formula & space group & method & result \\
\hline
TiNb(PO$_{4}$)$_{3}$ (titanium niobium phosphate) & No. 161 & r²SCAN & average Ti Bader charge 2.50 e; average Nb Bader charge 3.04 e; average P Bader charge 3.92 e; average O Bader charge -1.44 e \\
SrHf$_{2}$F$_{10}$ & No. 15 & r²SCAN & electron effective mass m* 3.80 m_e \\
AgAu$_{5}$ & No. 8 & r²SCAN & number of electrons in occupied 4d states per Ag atom 9.9; occupied Ag 4d band center relative to the Fermi level -4.58 eV; number of electrons in occupied 5d states per Au atom 9.8; occupied Au 5d band center relative to the Fermi level -4.23 eV \\
Pd$_{6}$Ag$_{2}$Ge & No. 189 & r²SCAN & reflectivity (450 nm) 55 %; reflectivity (550 nm) 57 %; reflectivity (633 nm) 61 %; reflectivity (650 nm) 61 % \\
Pb4Ti2Ta2O13 & Imm2 & r²SCAN & average Pb Bader charge 1.40 e; average Ti Bader charge 2.38 e; average Ta Bader charge 3.04 e; average O Bader charge -1.26 e \\
V$_{6}$NiPd & No. 200 & r²SCAN & Ni quadrupolar coupling magnitude 1.38 MHz; highest Ni NQR frequency 0.723 MHz; electric field gradient V$_{zz}$ at Pd 0.22 ×10²¹ V/m²; asymmetry parameter of the electric field gradient at Pd 0.28; Pd quadrupolar coupling magnitude 3.59 MHz; highest Pd NQR frequency 1.06 MHz \\
SrEuCu2Se2F2 & P4mm & r²SCAN shifted to the HSE06 gap & ordinary refractive index at 589 nm 2.49; n$_{c}$(589 nm) 2.31 \\
AsP$_{3}$O$_{9}$ & No. 9 & r²SCAN & number of electrons in occupied 4s states per As atom 1.7; occupied As 4s band center relative to the valence band maximum -7.06 eV; number of electrons in occupied 4p states per As atom 1.4; occupied As 4p band center relative to the valence band maximum -5.76 eV; number of electrons in occupied 3p states per P atom 1.1; occupied P 3p band center relative to the valence band maximum -6.49 eV \\
ScInBr$_{4}$ & No. 12 & r²SCAN+rVV10 shifted to the HSE06 gap & refractive index at 589 nm normal to the bc plane 2.12; refractive index n$_{b}$ at 589 nm 2.26; n$_{c}$(589 nm) 2.49 \\
Cu$_{3}$AsS & No. 11 & r²SCAN & CIE L* 73; CIE 1976 a* coordinate 14; CIE b* 49; CIE 1976 a,b chroma 51 \\
Ti$_{2}$V$_{2}$O$_{7}$ & No. 1 & r²SCAN+U & G-modulus 54.4 GPa; E 142 GPa; Poisson's ratio 0.31; ρ$_{calc}$ 3.86 g/cc; incompressibility K 116 GPa; elastic anisotropy index Aᵁ 0.83 \\
RbSmS$_{2}$ & No. 166 & r²SCAN+rVV10 shifted to the HSE06 gap & ordinary refractive index at 589 nm 2.30; n$_{c}$(589 nm) 2.17 \\